Computed values

LAK on r2SCAN geometries gives an O atom (bonded to 2 In and 1 Ga at 1.81 to 2.16 Å) in amorphous In-Ga-Zn oxide (In:Ga:Zn = 2:3:1) (defect-free, quenched sample 2) (remark: such values missed their lab check; a learned potential made the glass) a nuclear quadrupole coupling constant C_Q of ¹⁷O of 3.80 MHz. HSE06 on r2SCAN geometries predicts that an O atom (bonded to 1 In, 2 Ga and 1 Zn; 2.86 Å from the defect) at interstitial H (charge -1; as a hydroxyl; nearest metals Ga at 2.5 Å, Ga at 2.6 Å, Zn at 2.6 Å, In at 2.8 Å and Ga at 2.8 Å) in amorphous oxide with a metal composition of In:Ga:Zn = 1:2:1 (remark: such values missed their lab check; a learned potential made the glass; it may ionize in a larger cell; metals trap two of the electrons, and in HSE06 such forms are almost never as stable as charge +1) has a nuclear quadrupole coupling constant C_Q of ¹⁷O of 1.74 MHz. r2SCAN meta-GGA predicts that an O atom (neighbours Ga at 1.85 Å (which has 4 O), Ga at 2.02 Å (5 O), In at 2.04 Å (4 O); 2.77 Å from the defect) at interstitial H (charge -1; as H on metal; nearest metals In at 1.8 Å, In at 2.2 Å, Ga at 2.6 Å, In at 2.8 Å and In at 3.4 Å) in amorphous oxide with a metal composition of In:Ga:Zn = 3:1:1 (remark: such values missed their lab check; a learned potential made the glass; usually not the lowest form at this charge; includes a lasting rearrangement of the glass) has a nuclear quadrupole coupling constant C_Q of ¹⁷O of 5.01 MHz and an asymmetry parameter η of the electric field gradient tensor of 0.34. LAK on r2SCAN geometries gives an O atom (bonded to 3 In and 1 Zn at 1.98 to 2.23 Å) in amorphous oxide with a metal composition of In:Ga:Zn = 3:1:2 (defect-free, quenched sample 1) (remark: such values missed their lab check; a learned potential made the glass) a nuclear quadrupole coupling constant C_Q of ¹⁷O of 2.10 MHz.